Simulation summary

According to r²SCAN+rVV10, a free-standing (011) film of 6 cation layers cut from polar orthorhombic (Pca21) ZrO2 (polar axis c, bare) (remark: not checked against measurements; includes the effect of the field from its faces' net charge; it may have no barrier to the lower form; only metastable) has a surface excess energy per unit area relative to the parent crystal, averaged over both sides of 2.008 J m-2, an excess energy over the monoclinic bulk crystal (space group P21/c) of 825.2 meV per cation and an E − E_min (E_min: lowest energy found for this film) of 198 meV per cation.
At the ωB97M-V//r²SCAN+rVV10 level, the reaction Al* + F* + iPrOH(g) → Al(OiPr)* + HF(g) at a top Al atom (originally bonded to 5 F) on α-AlF3(01-12) at its fivefold site (1.92 nm² cell) (remark: not checked against measurements) shows an energy of reaction for ligand uptake of -0.15 eV.
At the G0W0@ωB97X-D3(BJ)//ωB97X-D3(BJ) level, gaseous AsH(NHMe)2 (name: bis(methylamino)arsine) shows a binding energy of occupied level 1, counted from the highest, with levels of like energy grouped of 8.8 eV, a binding energy of occupied level 2, counted from the highest, with levels of like energy grouped of 9.7 eV, a binding energy of occupied level 3, counted from the highest, with levels of like energy grouped of 9.9 eV, a binding energy of occupied level 4, counted from the highest, with levels of like energy grouped of 12.3 eV, a binding energy of occupied level 5, counted from the highest, with levels of like energy grouped of 12.9 eV and a binding energy of occupied level 6, counted from the highest, with levels of like energy grouped of 14.0 eV.
According to HSE06 on r²SCAN geometries, a Zn atom (bonded to 4 O at 1.94 to 2.05 Å) in a-Ga-Zn-O (cation ratio Ga:Zn = 1:5) (defect-free, quenched sample 3) (remark: such values missed their lab check; a learned potential made the glass) has a QCC C_Q for Zn-67 of -14.9 MHz.
At the HSE06-D3(BJ)//r²SCAN+rVV10 level, the reaction O-SiH2Me* + O3 → O-SiH2(OOOMe)* (oxidant's insertion; following O-H* + SiH3Me → O-SiH2Me* + H2; the grafted Si is bonded to one O of the surface) on α-cristobalite SiO2(101) with 4.9 single silanols per nm² (1.63 nm² cell) (remark: not checked against measurements) shows an E_ads of the unreacted molecule (negative = bound) of -0.22 eV and a product energy referenced to the separated reactants of -2.97 eV.
According to LAK on r²SCAN geometries, a Zn atom (bonded to 5 O; to 4 O without the defect; 3.82 Å from the defect) at an O vacancy (charge +2; the missing O was bonded to 1 In and 2 Zn; nearest metals Zn at 2.0 Å, Zn at 2.4 Å, In at 2.7 Å, Ga at 3.1 Å and Ga at 3.5 Å) in a-In–Ga–Zn–O with cation ratio In:Ga:Zn = 1:1:2 (remark: such values missed their lab check; a learned potential made the glass) has a QCC C_Q for Zn-67 of 25.0 MHz.
According to PBE0-D3(BJ) on r²SCAN+rVV10 geometries, the reaction Sn-O + NH3 → Sn-NH2 + H-O of one molecule with one Sn-O bond in amorphous ZnSnO3 (at one 2.04 Å bond picked as typical, with the attacked Sn bonded to 6 O, and the leaving O to 2 Sn and 1 Zn at angles of 127° and 128° to the bond) (remark: barely checked against measurements; a learned potential made the glass; other bonds change too; probably about 0.2 eV too low, to judge by coupled cluster on molecules; the search is unsure in glasses with a metal; includes a lasting rearrangement of the glass; a higher saddle may lie on the way) has a transition-state energy relative to the gas-phase molecule and pristine glass of 2.36 eV.
At the HISS level, Ga on Si's site next to a vacancy of Ge in zinc-blende SiGe (space group F-43m) (an ordered alloy, net spin 0 μB at charge +1 and 1 μB at charge 0) (remark: the same atoms are lower as another defect) shows a total mass-weighted distortion ΔQ (+1/0) of 3.91 amu^½ Å and a maximum displacement of any atom between the q = +1 and q = 0 geometries of 0.33 Å.
According to r2SCAN, a periodically ordered alloy containing 1 In_Ru per 16 Ru lattice sites in ruthenium (space group P63/mmc, no. 194) (neutral Ru15In cell of symmetry P-6m2, in tension along [0001], other stresses relaxed) (remark: not checked against measurements; run without spin, though a magnetic state lies lower at the highest stress; earlier instabilities weren't tested; the pure host has one before its peak) has an ideal strength in tension (first peak of the true stress vs. strain curve) of 29.9 GPa, an ε_eng at peak tensile stress of 12.5 % and a relative change in ideal tensile strength (ITS) compared with the undoped material of -34.1 %.
According to r2SCAN, zinc at the coincidence-lattice interface between the (111) face of Rh and the (001) face of TiN (substituting on the most compressed Rh site, one solute atom per 1.00 nm², matched at 16:11 surface cells, rotated by 4.3°, TiN strained by 2.4% and -0.8%) (remark: not checked against measurements; an idealized interface, with no sites tried inside the TiN) has a segregation energy from substitutional solution in bulk rhodium (negative when the solute is bound) of -0.16 eV.
According to r²SCAN + harmonic transition-state theory, a Si dangling bond (backed by three O) near the interface of SiO2 on Si(001) (model 2) (2.6 Å into the amorphous SiO2 from interface 1, total charge 0, reaction: Si• + H2O → Si-OH + H) (remark: one path at one site in one model; the bonds that change differ from those named; the products have a lower arrangement; only H's modes are counted; no tunnelling; not checked against measurements) has a H/D KIE for the reverse step at 125 °C of 1.3 and a H/D KIE for the reverse step at 400 °C of 1.4.
According to DD-PBE0 on HSE06 geometries, the In_Ga-Li_Ga associate in monoclinic gallium oxide (charge -1, spin 1/2, on the Ga site with 4 O at a mean 1.84 Å and the Ga site with 6 O at a mean 2.00 Å, about C1 symmetry, nucleus: Ga with 4 O at 1.78 to 1.88 Å, 3.23 Å from the atom with the most spin) has a Voronoi atomic spin population ρ of -0.001 electrons.
According to r²SCAN+rVV10, the reaction As-Se + HCl → As-Cl + H-Se of one molecule with one As-Se bond in a-As2Se3 (at one 2.43 Å bond picked for a low transition state and for a low product, with the attacked As bonded to 3 Se, and the leaving Se to 2 As at an angle of 88° to the bond) (remark: not checked against measurements; a learned potential made the glass) has a relative energy ΔE of the reactant complex (free gas + empty glass = 0) of -0.06 eV.
At the r²SCAN ΔSCF on HSE06 geometries level, a Hf atom (bonded to 6 O at 1.98 to 2.26 Å; 2.6 Å from the defect's centre; 3.0 Å into the amorphous HfO2 from the interface) at interstitial H (charge +1; 0.7 Å into the amorphous HfO2 from the interface) in a stack of a-HfO2/a-In3GaZn2O8 stack (remark: atoms' shifts narrowly missed their lab check; one small model of the interface; the frozen core made Hf's shifts 21% too large in test molecules) shows a ΔEB(Hf 4f) referenced to the average line position inside the a-HfO2 layer without the defect of 0.49 eV.
According to r²SCAN ΔSCF on r²SCAN+rVV10 geometries, a surface O atom (bonded to H and 2 La, and to Ti of the adsorbate; 0.1 Å above the adsorbate-free surface's top heavy atom) beside the adsorbed product of the step O-H* + Ti(NMe2)4 → O-Ti(NMe2)3* + HNMe2 on hydroxylated hexagonal La2O3(0001), with 10.0 OH per nm² (coverage 0.83 per nm²) (remark: its lab check passed, but had no case like this; one of several forms of this termination; the surface is metastable, as it has a lower form; the substrate's O line converged slowly; the product may have lower forms) has an initial-state O 1s chemical shift referenced to the substrate signal of 1.33 eV.
At the harmonic transition-state theory on rev-vdW-DF2 level, the reaction SiH2Cl2* → SiHCl2* + H* on Si-terminated CoSi2(111) precovered with 1.8 PF3 per nm² (1.12 nm² cell) (remark: this method missed its lab check on clean surfaces' barriers) shows a log10 of the forward rate constant in s⁻¹ at 200 °C of 6.2, a log10 of the forward rate constant in s⁻¹ at 300 °C of 7.2, a log10 of the forward rate constant in s⁻¹ at 400 °C of 7.9, a log10 of the backward rate constant in site⁻¹ s⁻¹ at 300 °C and unit coverages of 0.4 and a log10(sr) at 300 °C, with sr the reactive sticking coefficient without blocking by the layer of -5.1.